| formula | symmetry | system | theory | result |
|---|---|---|---|---|
| A15 V3Au | Pm-3n, cubic | - | HSE06 | average DOS within approximately ±0.4 eV of the Fermi level 0.833 states/eV per atom |
| BeZn2TeSe2 | Cm, monoclinic | - | PBEsol | εs 10.0 |
| Al2SiSe | I-42d, tetragonal | - | r2SCAN | directionally averaged hole effective mass (harmonic mean) 0.565 m_e; arithmetic mean of the Voigt and Reuss shear moduli 36.26 GPa; E_VRH 91.92 GPa; C11 97.05 GPa; C12 51.85 GPa; C13 48.01 GPa |
| PrMnGe | P4/nmm, tetragonal | (100) facet, 8.0 Å film | PBEsol | total magnetic moment per atom 0.99 μ_B/atom |
| Ca2SnGeTe4 | P2/m, monoclinic | Ga_Sn defect, 1 in 4 | MACE-MPA-0 (machine-learned potential) | substitutional energy 0.17 eV |
| Sc2AsSb | P4/mmm, tetragonal | (110) facet, 14.0 Å film | PBEsol | surface energy σ 0.63 J/m² |
| SrRuIrSi2 | I-4m2 | (100) surface, 10.4 Å film | r2SCAN | average distance from each atom to its closest neighbor 2.520 Å; separation of the film's two opposite outermost atomic planes 8.832 Å; shortest interatomic contact 2.310 Å |
| Ti7CN6 | C2/m, monoclinic | neutral V_Ti defect (site 3 of 4), 42-atom cell, from the pure elements | PBEsol | E_f 3.61 eV |
| RuBiSb | P2_1/c, monoclinic | (110) facet, 8.7 Å film | r2SCAN | vacuum work function 4.44 eV |
| TiTa2Sb | P4_2/mmc, tetragonal | Hf_Ti defect, 1 in 8 | SevenNet-0 (machine-learned potential) | substitutional energy 0.14 eV |
| In4Se3S | Pm, monoclinic | two-dimensional (2D) nanosheet, 1 layer | rVV10 | energy of cleavage 0.32 J/m² |
| Y3RuAl3Sn2 | P31m, trigonal | - | PBEsol | average DOS within approximately ±0.4 eV of the Fermi level 0.391 states/eV per atom |